compound	case	theory	remark	log10 of the rate coefficient in s⁻¹ for crossing the barrier out of the adsorbed state at 100 °C	log10 of the rate coefficient in s⁻¹ for crossing the barrier out of the adsorbed state at 200 °C
α-cristobalite SiO2(101) surface with a single-silanol density of 4.9 nm⁻²	reaction O-Zr(C5H5)(NMe2)2* + H → O-Zr(C5H5)(NMe2)* + HNMe2 (ligand's removal by a hydrogen atom; following O-H* + ZrCp(NMe2)3 → O-Zr(C5H5)(NMe2)2* + HNMe2; the grafted Zr is bonded to one O of the surface), surface cell area 1.63 nm²	transition-state theory on HSE06-D3(BJ)//r2SCAN+rVV10	not checked against measurements; the surface has already gained unpaired spins	11.7	12.0